Calculated properties

## CrMnS<sub>4</sub> (C2/m)
r2SCAN+rVV10 results
magnetic moment per atom: 0.9 μB per atom

## InVTiC (P-3m1)
r2SCAN meta-GGA results
electron occupation of the 5p subshell per indium atom: 2.3
centre of gravity of the occupied In 5p states with respect to the Fermi energy: -3.29 eV
electron occupation of the 2p subshell per carbon atom: 3.3
centre of gravity of the occupied C 2p states with respect to the Fermi energy: -4.09 eV

## RhFeSr<sub>2</sub>O<sub>6</sub> (R-3)
r2SCAN+U results
plasma energy: 2.24 eV
√⟨v_F²⟩: 2.82 ×10⁵ m/s
λ × ρ<sub>0</sub>: 29.9 ×10⁻¹⁶ Ω m²
plasma frequency along the direction where it is lowest: 2.23 eV
Drude plasma energy (maximum over directions): 2.25 eV
figure of merit ρλ along the optimal transport axis: 29.5 ×10⁻¹⁶ Ω m²

## Cu<sub>2</sub>CaGeSe<sub>4</sub> (I-42m)
r2SCAN shifted to the HSE06 gap results
calculated offset of the absorption onset above the band gap: 0.11 eV
photon energy at which the direct absorption coefficient reaches 10 μm⁻¹: 2.42 eV
absorption coefficient at 589 nm from direct transitions: 3.5 per μm
maximum theoretical PV efficiency for a 0.5-micrometer-thick absorber (direct absorption only): 23.4 %

## Sn<sub>5</sub>Ga (Cmmm)
r2SCAN meta-GGA results
plasma energy: 9.91 eV
√⟨v_F²⟩: 13.8 ×10⁵ m/s
λ × ρ<sub>0</sub>: 7.19 ×10⁻¹⁶ Ω m²
plasma frequency along the direction where it is lowest: 9.50 eV
Drude plasma energy (maximum over directions): 10.39 eV
figure of merit ρλ along the optimal transport axis: 6.63 ×10⁻¹⁶ Ω m²

## AlAgTeSe (Cc)
r2SCAN+rVV10 results
average Bader charge of Ag: 0.25 e
average Bader charge of Al: 2.12 e
average Bader charge of Te: -1.09 e
average Bader charge of Se: -1.28 e

## Bi<sub>3</sub>Au<sub>2</sub>Ba<sub>2</sub> (C2/m)
r2SCAN+rVV10 results
ε′(633 nm): -2.9
imaginary part of the relative permittivity at 633 nm: 19

## Na2Ti3Cl8 (C2/m)
r2SCAN+U results
shortest Ti–Cl bond length: 2.56 Å
shortest Na–Cl bond length: 2.80 Å

## Zn<sub>4</sub>AgFe (P4/mmm)
r2SCAN meta-GGA results
electron occupation of the 3d subshell per iron atom: 6.8
centre of gravity of the occupied Fe 3d states with respect to the Fermi energy: -2.94 eV
electron occupation of the 4d subshell per silver atom: 9.9
centre of gravity of the occupied Ag 4d states with respect to the Fermi energy: -5.51 eV
electron occupation of the 3d subshell per zinc atom: 10
centre of gravity of the occupied Zn 3d states with respect to the Fermi energy: -7.87 eV

## Al<sub>2</sub>Ni<sub>5</sub>Fe (Pbam)
r2SCAN meta-GGA results
Fe-3d N(E<sub>F</sub>) per eV per Fe atom: 0.61
Ni-3d N(E<sub>F</sub>) per eV per Ni atom: 0.44
Al-3p N(E<sub>F</sub>) per eV per Al atom: 0.16

## NiPrSi<sub>2</sub> (Cmcm)
r2SCAN meta-GGA results
ε′(633 nm): 2.8
imaginary part of the relative permittivity at 633 nm: 18

## Sc3Cu4Ga2 (P-3m1)
r2SCAN meta-GGA results
calculated band gap E<sub>g</sub>: 0.0 eV

## Zn<sub>2</sub>Cu<sub>2</sub>Ba<sub>3</sub>Sb<sub>4</sub> (P-3m1), antimony-121 Mössbauer spectra
r2SCAN+rVV10 results
average Mössbauer isomer shift (IS) referenced to InSb: 1.38 mm/s

## K<sub>2</sub>Ni(H<sub>2</sub>P<sub>2</sub>O<sub>7</sub>)<sub>2</sub>·2H<sub>2</sub>O (P-1)
r2SCAN+U results
paramagnetic Curie temperature θ<sub>p</sub>: -0.27 K

## C<sub>10</sub>H<sub>9</sub>N<sub>3</sub>O<sub>2</sub> (P-1)
r2SCAN+rVV10 results
electron occupation of the 2p subshell per nitrogen atom: 2.7
nitrogen 2p band centre (filled states only, valence band top at zero): -5.45 eV

## NH<sub>4</sub>Au(SCN)<sub>2</sub> (C2/c)
r2SCAN+rVV10 shifted to the HSE06 gap results
photon energy at which the direct absorption coefficient reaches 1 μm⁻¹: 3.51 eV
calculated offset of the absorption onset above the band gap: 0.00 eV
photon energy at which the direct absorption coefficient reaches 10 μm⁻¹: 3.62 eV
absorption coefficient at 589 nm from direct transitions: 0.00 per μm
maximum theoretical PV efficiency for a 0.5-micrometer-thick absorber (direct absorption only): 1.2 %

## CuTlRbBr<sub>6</sub> (P1)
r2SCAN+rVV10 results
magnitude of the spin contribution to the copper magnetic moment in the presence of SOC: 0.49 μ_B

## Ag<sub>4</sub>Pd<sub>2</sub>Sr (I4/mmm)
r2SCAN meta-GGA results
remark: metallic, and in good metals electrons carry most of the heat
K/μ: 3.25
longitudinal sound velocity v<sub>L</sub>: 3.80 km s⁻¹
v<sub>t</sub>: 1.77 km s⁻¹
Debye velocity: 2.00 km s⁻¹
θ<sub>D</sub>: 222 K
minimum lattice contribution to the thermal conductivity: 0.57 W m⁻¹ K⁻¹

## AlAsS<sub>4</sub> (I-4)
r2SCAN+rVV10 results
atomic volume: 23 Å^3/atom

## ordered Ba<sub>0.5</sub>Ca<sub>0.5</sub>ScF<sub>5</sub> (I4/mmm)
r2SCAN meta-GGA results
V<sub>zz</sub>(Ba): -1.15 ×10²¹ V/m²
Ba-site field-gradient asymmetry parameter: 0.00
absolute value of the nuclear quadrupole coupling constant of barium: 6.56 MHz
Ba NQR frequency ν<sub>NQR</sub> (highest line): 3.28 MHz
V<sub>zz</sub>(Ca): 0.37 ×10²¹ V/m²
Ca-site field-gradient asymmetry parameter: 0.00

## GaSiAsSe (P3m1)
r2SCAN+rVV10 results
K/μ: 1.57
longitudinal sound velocity v<sub>L</sub>: 3.77 km s⁻¹
v<sub>t</sub>: 2.21 km s⁻¹
Debye velocity: 2.45 km s⁻¹
θ<sub>D</sub>: 254 K
minimum lattice contribution to the thermal conductivity: 0.55 W m⁻¹ K⁻¹

## VOF2 (P2)
r2SCAN+U results
shortest V–O bond length: 1.61 Å
shortest V–F bond length: 1.93 Å

## Ti<sub>4</sub>Y<sub>2</sub>Ba<sub>6</sub>O<sub>17</sub> (P6<sub>3</sub>/mmc)
r2SCAN meta-GGA results
effective mass of conduction electrons within the a–b plane: 2.7 m_e

## AuBa<sub>2</sub>Te<sub>3</sub> (Cmcm)
r2SCAN+rVV10 results
unscreened plasma energy of the conduction electrons: 1.62 eV
minimum principal-axis bare plasma energy ħω_p,min: 0.99 eV
energy of the lowest-lying plasmon: 11.12 eV
solar energy absorption of an opaque layer: 70 %
T<sub>vis</sub> of a 10 nm film: 76 %
spectral width of the indefinite-permittivity range: 0.00 eV